Simulation summary

r2SCAN gives Sr2Mg3Al in P63/mmc an energy of formation of -0.14 eV per atom.

r2SCAN gives the Mg14Ag13 (100) surface in Pm-3m a surface energy of 1.06 J/m².